First-principles data

Within ωB97M-V//ωB97X-D3(BJ), the gas-phase dissociative ionization e⁻ + VBr4 → VBr3 + Br⁺ + 2 e⁻ (remark: not checked against measurements; unsure, as CCSD(T) disagrees) is found to have an E$_{th}$ (thermochemical, 0 K) of 13.82 eV.
Within r2SCAN-D4//ωB97X-D3(BJ), electron ionization of gaseous WF$_5$(NH$_2$) with neutral loss of WF$_5$ to leave NH$_2$⁺ and 2 free electrons (remark: not checked against measurements) is found to have an E$_{th}$ (thermochemical, 0 K) of 14.62 eV.
Within PBE0-D3(BJ)//ωB97X-D3(BJ), formation of the CF$_3$⁺ fragment ion via e⁻ + In(CF$_3$) → In + CF$_3$⁺ + 2e⁻ in the gas phase (remark: not checked against measurements) is found to have an E$_{th}$ (thermochemical, 0 K) of 11.38 eV.
the electron-induced heterolytic cleavage WOS$_2$ → WS$_2$⁺ + O⁻ in the gas phase was studied in r2SCAN-D4//ωB97X-D3(BJ) (remark: not checked against measurements), where its E$_{th}$ (thermochemical, 0 K) equals 13.24 eV.
the electron-induced heterolytic cleavage RhF(NH$_2$) → Rh(NH$_2$)⁺ + F⁻ in the gas phase was studied in PBE0-D3(BJ)//ωB97X-D3(BJ) (remark: not checked against measurements; a ground state's spin is unsure), where its E$_{th}$ (thermochemical, 0 K) equals 8.40 eV.
the gas-phase dissociative electron attachment e⁻ + CF3CF2CHF2 → n-C3F7 + H⁻ (parent molecule: 1,1,1,2,2,3,3-heptafluoropropane) was studied in B2GP-PLYP-D3(BJ)//ωB97X-D3(BJ) (remark: not checked against measurements), where its E$_{th}$ (thermochemical, 0 K) equals 3.74 eV.
Within PBE0-D3(BJ)//ωB97X-D3(BJ), the gas-phase dissociative ionization e⁻ + ZrF2(OH) → ZrF2 + OH⁺ + 2 e⁻ (remark: not checked against measurements; a ground state's spin is unsure) is found to have an E$_{th}$ (thermochemical, 0 K) of 18.55 eV.
the gas-phase dissociative electron attachment e⁻ + SiPh(OMe)3 → SiPh(OMe)2 + OCH3⁻ was studied in ωB97M-V//ωB97X-D3(BJ) (remark: not checked against measurements), where its E$_{th}$ (thermochemical, 0 K) equals 3.83 eV.
dissociative electron attachment to gas-phase GaH$_3$(PH$_3$) producing GaH$_3$⁻ and PH$_3$ was studied in r2SCAN-D4//ωB97X-D3(BJ) (remark: not checked against measurements), where its E$_{th}$ (thermochemical, 0 K) equals 0.11 eV.
Within B2GP-PLYP-D3(BJ)//ωB97X-D3(BJ), the gas-phase dissociative ionization e⁻ + TMCTS → C4H15O4Si4 (SMILES C[Si]1O[SiH](C)O[SiH](C)O[SiH](C)O1) + H⁺ + 2 e⁻ (parent molecule: 2,4,6,8-tetramethylcyclotetrasiloxane) (remark: not checked against measurements) is found to have an E$_{th}$ (thermochemical, 0 K) of 17.54 eV.
Within CCSD(T)//ωB97X-D3(BJ), the gas-phase dissociative ionization e⁻ + nPrOH → C2H5⁺ + CH2OH + 2 e⁻ (parent molecule: 1-propanol) is found to have an E$_{th}$ (thermochemical, 0 K) of 11.72 eV.
Within CCSD(T)//ωB97X-D3(BJ), dissociative electron capture by gaseous GaCl$_3$(AsH$_3$) to give GaCl$_2$(AsH$_3$) + Cl⁻ (remark: not checked against measurements) is found to have an E$_{th}$ (thermochemical, 0 K) of 0.83 eV.